Computed values

ωB97M-V//ωB97X-D3(BJ) gives the gas-phase dissociation PH2Ph⁺ → PHPh + H⁺ (remark: not checked against measurements) an energy of dissociation at 0 K of 8.39 eV.

ωB97M-V//ωB97X-D3(BJ) gives the gas-phase dissociation HfCl3(NMe2)⁺ → HfCl3⁺ + NMe2 (remark: not checked against measurements) an energy of dissociation at 0 K of 3.44 eV.

ωB97M-V//ωB97X-D3(BJ) gives the gas-phase dissociation AlMeI2⁺ → AlI2 + CH3⁺ (remark: not checked against measurements) an energy of dissociation at 0 K of 4.11 eV.

ωB97M-V//ωB97X-D3(BJ) gives bond cleavage in isolated Mo(NH2)4⁻ giving Mo(NH2)3 + NH2⁻ (remark: not checked against measurements; a ground state's spin is unsure) an energy of dissociation at 0 K of 2.45 eV.

ωB97M-V//ωB97X-D3(BJ) gives the gas-phase dissociation NtBu⁻ → tBu⁻ + N (parent molecule: tert-butylnitrene) (remark: not checked against measurements) an energy of dissociation at 0 K of 3.53 eV.

ωB97M-V//ωB97X-D3(BJ) gives the reaction MoO2I⁺(g) → MoO2(g) + I⁺(g) (remark: not checked against measurements; includes a large, rough spin-orbit shift) an energy of dissociation at 0 K of 4.27 eV.

ωB97M-V//ωB97X-D3(BJ) gives the gas-phase dissociation InH(NMe2)2⁺ → InH(NMe2) + NMe2⁺ (remark: not checked against measurements; a ground state's spin is unsure; the ion is taken intact, though it has a lower isomer) an energy of dissociation at 0 K of 4.18 eV.

ωB97M-V//ωB97X-D3(BJ) predicts that the dissociation of ICN⁻ into CN and I⁻ in the gas phase (parent molecule: cyanogen iodide) (remark: not checked against measurements) has an energy of dissociation at 0 K of 2.21 eV.

ωB97M-V//ωB97X-D3(BJ) predicts that removal of one neutral iodine atom from gaseous LaCl2I⁻ to leave LaCl2⁻ (remark: not checked against measurements; includes a large, rough spin-orbit shift) has an energy of dissociation at 0 K of 4.14 eV.

ωB97M-V//ωB97X-D3(BJ) predicts that the gas-phase dissociation Ge2H4⁺ → GeH2⁺ (as loosely held pieces) + GeH2 (parent molecule: digermene) (remark: not checked against measurements; unsure, as CCSD(T) disagrees) has an energy of dissociation at 0 K of 2.53 eV.

ωB97M-V//ωB97X-D3(BJ) gives the gas-phase dissociation SiMe3(NHtBu)⁺ → SiMe2(NHtBu) + CH3⁺ (remark: not checked against measurements) an energy of dissociation at 0 K of 5.85 eV.

ωB97M-V//ωB97X-D3(BJ) predicts that the reaction GaH2(OH)⁺(g) → GaH(OH)(g) + H⁺(g) (remark: not checked against measurements) has an energy of dissociation at 0 K of 6.35 eV.

ωB97M-V//ωB97X-D3(BJ) predicts that the gas-phase dissociation Hf(CF3)Cl3⁺ (rearranged) → HfCl3 + CF3⁺ (remark: not checked against measurements) has an energy of dissociation at 0 K of 2.32 eV.

ωB97M-V//ωB97X-D3(BJ) predicts that the gas-phase dissociation SiH2Ph⁻ → SiH2 + Ph⁻ (remark: not checked against measurements) has an energy of dissociation at 0 K of 3.56 eV.

ωB97M-V//ωB97X-D3(BJ) gives the gas-phase dissociation AlH2(NEtMe)⁻ → AlH2 + NEtMe⁻ (remark: not checked against measurements; the ion is at best metastable) an energy of dissociation at 0 K of 3.36 eV.

ωB97M-V//ωB97X-D3(BJ) predicts that the gas-phase dissociation acnac⁺ (rearranged) → CH3C(O)CHC(CH3)N⁺ (rearranged) + CH3 (parent molecule: the neutral radical of the 4-methylamino-3-penten-2-onato ligand) (remark: not checked against measurements) has an energy of dissociation at 0 K of 2.72 eV.